Simulation summary

According to r2SCAN + one-dimensional multiphonon theory with HSE06 coupling, a Li_{Hf} center in monoclinic HfO₂ (net spin 1 μB at charge -2 and 0 μB at charge -3) (remark: one charge is never the lowest (negative U); the host also self-traps holes; from an extrapolated curve; near or past the s-wave limit, so it only shows fast capture; such values missed their lab check badly, and real capture can be far faster) has a hole-capture cross section of the -3 charge state at 300 K, direct multiphonon process of 3.2e-12 cm².